[DFT-PBEsol] B2AsSb in R3m, +1% uniaxial strain along [0001]: theoretical E_gap = 0.58 eV